Task: estimate the DFT-PBEsol result for an ultrathin sheet of BiSbTe3 (biaxially strained in plane by +0.8%).
Answer: E(ε) − E(0) 0.916 meV/atom and average in-plane stress (tensile positive) 0.578 N/m

Q: What does DFT (LDA) give for In4Al2B2Sb3As5 in Amm2 (+1.12% shear strain between [100] and [010])?
A: The E(ε) − E(0) is 0.201 meV/atom and the shear stress component is 0.240 GPa.